| compound | symmetry | theory | reflectivity at 450 nm [%] | reflectivity at 550 nm [%] | reflectivity at 633 nm [%] | reflectivity at 650 nm [%] |
|---|---|---|---|---|---|---|
| BaSrSi4 | C2221 | DFT-r2SCAN | 52 | 56 | 51 | 50 |
| FePdAl₂ | P4/mmm | DFT-r2SCAN | 49 | 52 | 49 | 49 |
| Mg5Pd2AuIn2 | P4/mbm | DFT-r2SCAN | 76 | 83 | 84 | 84 |
| BaNi6Al12 | R-3m | DFT-r2SCAN | 55 | 59 | 61 | 61 |
| YbPd₂Si | Pnma | DFT-r2SCAN | 45 | 53 | 51 | 51 |
| Ca₂Pd₂Ag | C2/c | DFT-r2SCAN | 46 | 50 | 54 | 55 |
| Hf₂SnN MAX phase | - | DFT-r2SCAN | 57 | 56 | 50 | 51 |
| Pd₆Pt₂Ge | P1̄ | DFT-r2SCAN | 61 | 66 | 68 | 69 |
| Y₃Ir₄Sn₄ | Immm | DFT-r2SCAN | 38 | 45 | 45 | 46 |
| La₃ZnIn₂ | P3̄m1 | DFT-r2SCAN | 58 | 62 | 57 | 57 |
| CaMgRh₂Ge₂ | P4mm | DFT-r2SCAN | 45 | 47 | 48 | 49 |
| NbNiCuZn | F4̄3m | DFT-r2SCAN | 53 | 50 | 55 | 54 |
| Ba₄Pt₂Cl | R3̄m | r2SCAN+rVV10 | 16 | 15 | 33 | 38 |
| CrCoAl₅ | P4/mmm | DFT-r2SCAN | 49 | 46 | 50 | 51 |
| SrPd3As2 | C2/m | DFT-r2SCAN | 39 | 43 | 49 | 51 |
| Ca₂AgIn₅ | Cmcm | DFT-r2SCAN | 67 | 64 | 66 | 66 |
| Ti₂Ni₃Si₄ | Cmce | DFT-r2SCAN | 46 | 48 | 50 | 50 |
| NbPdAu | I4mm | DFT-r2SCAN | 49 | 62 | 66 | 67 |
| Sc3Rh4Ga8 | Fm-3m | DFT-r2SCAN | 43 | 47 | 46 | 48 |
| Y₃Zn₄Sn₄ | Immm | DFT-r2SCAN | 52 | 50 | 53 | 54 |
| CaY5Te6 | C2/m | r2SCAN+rVV10 | 12 | 13 | 31 | 35 |
| Sr₃Pd₂Sb₃ | Cmcm | r2SCAN+rVV10 | 39 | 40 | 41 | 42 |
| La₂Mg₃Sn₂ | C2/m | DFT-r2SCAN | 52 | 53 | 54 | 54 |
| Ni₄ZnGa₃ | P4/mmm | DFT-r2SCAN | 41 | 40 | 47 | 49 |